When rhombohedral Zr₂Co₂PSb [R3m, rhombohedral] is calculated with DFT-PBE, the formation energy is -0.84 eV/atom.
When a freestanding sheet of monoclinic SnMoS₄ [Cm, monoclinic] (layer count 2) is calculated with PBE+D3(BJ), the work function is 5.87 eV.
When orthorhombic HfZrC [Pmn2₁, orthorhombic] is calculated with DFT (LDA), the lowest optical phonon at the zone centre (negative if imaginary) is 43.64 cm⁻¹.
When monoclinic TlAlPAs(010) surface [Pm, monoclinic] (18.7 Å thick) is calculated with DFT (LDA) (remark: doubtful: it includes the strain energy of another functional's geometry), the surface energy is 0.59 J/m2.